[DFT (r2SCAN)] NiGe₃P₄ in I4̄2m: permittivity at 633 nm (ε1) = 15, permittivity at 633 nm (ε2) = 16
[DFT (r2SCAN)] YRhCu₂ in I4/mmm: quadrupole coupling size (Cu) = 3.36 MHz, highest NQR line (Cu) = 1.68 MHz